DFT results

Compound  Symmetry  Theory  Result
Bi4As2S3  P3m1  r2SCAN+rVV10  mean atomic volume 27.1 Å³/atom
Cu2ZrO4  I4_1/a  r2SCAN  mass density 6.59 g/cm³; ΔE vs. competing phases 42 meV/atom; cohesive energy 5.55 eV per atom
Lu4O5  P1  r2SCAN  mean atomic volume 14.5 Å³/atom
SrLuAuTe3  Cmcm  r2SCAN+rVV10  magnetization M 0.00 μB per atom
Cr4Sb2P3  Pmn2_1  r2SCAN+rVV10  max. atomic moment 3.19 μB; saturation magnetic polarisation Js 0.23 T; absolute value of the spin polarization at EF 11 %; energy of the lowest non-ferromagnetic order relative to the ferromagnetic state -55 meV per magnetic atom
Ag2CuO(SeO3)  P-1  r2SCAN+rVV10  mean atomic volume 13.9 Å³/atom
SnWSe5  Pca2_1  r2SCAN+rVV10  mean atomic volume 27.9 Å³/atom
Ti2Si2O7  P21/c  r2SCAN+U  mass density 3.63 g/cm³; ΔE vs. competing phases -2 meV/atom